r2SCAN run on La4RuIr (0 1 0) surface in Cmmm, no. 65, 14.2 Å thick layer finished: workfunction = 2.66 eV
rVV10 run on Ru3RhAl4 in P4/mmm, no. 123, Sn atom occupying an Al lattice site (Sn(Al)) (next to 4 Rh and 4 Ru), 1 in every 16 substituted finished: ΔE_sub = 1.63 eV
HISS run on AgZnVO4, thin film exposing the (100) face, ca. 8 Å thick, outermost oxygen exchanged for sulfur finished: valence band maximum below the vacuum level = 7.52 eV
N12 run on HfCo2Al5 (1 0 0) surface in I4/mmm, no. 139, 9.8 Å thick layer (remark: doubtful: it includes the strain energy of another functional's geometry) finished: E_surf = 2.30 J/m2
r2SCAN run on Mg2PdO4 in Cmmm finished: E_form = -1.95 eV/atom
PBEsol run on brownmillerite Sr2In2O5 in Ima2 finished: theoretical maximum bandgap in the neighbourhood of the Fermi energy = 0.997 eV, theoretical HOMO-LUMO gap = 0.997 eV
rVV10 run on ZrTiSe4 in P2/m, S substituting for Se (next to 2 Ti and 1 Zr), 1 in 16 finished: N(E) within ~0.4 eV of EF = 0.295 states/eV per atom
r2SCAN+SOC run on TaNb4C5 in R-3m, no. 166, neutral Nb vacancy (V(Nb)) (site 2 of 2), simulation box of 40 atoms finished: N(E) within ~0.4 eV of EF = 0.310 states/eV per atom
PBEsol run on CoNiCu3 (11-20) surface in R3m, no. 160, 7.4 Å thick layer finished: total magnetic moment per atom = 0.38 μB per atom
PET-MAD-S 1.6+D3(BJ) (machine-learned potential) run on MgBeSe2 in Cm, no. 8 finished: bulk modulus B = 61 GPa
PBEsol run on Be2Zr in Cmmm, no. 65 finished: volume per atom = 13.3 A^3/atom
PBEsol run on Ce3Pt3Bi4 in I-43d, no. 220, Pb atom occupying a Bi lattice site (Pb(Bi)), 1 in every 16 substituted finished: a-axis length = 9.905 Å, average distance from the dopant site to its 3 nearest neighbors = 2.795 Å, relative change in mean atomic volume = -0.077 %
LDA run on YSc2S3 (10-10) surface in P-3m1, no. 164, 6.4 Å thick layer finished: workfunction = 3.95 eV
r2SCAN+D4 run on In3P2As in P1, no. 1, Si atom occupying a P lattice site (Si(P)) (site 1 of 3), 1 in every 12 substituted (remark: doubtful) finished: ΔE_sub = 1.81 eV
HSE06 run on MnRh2TeO8 in P2/m, no. 10 finished: N(E) within ~0.4 eV of EF = 0.052 states/eV per atom, degree of spin polarisation around EF = 10.12 %, largest local spin magnetic moment μ_spin = 2.826 Bohr magnetons
PBEsol run on V2IrC (11-20) surface in R3m, no. 160, 4.2 Å thick layer finished: E_surf = 3.50 J/m2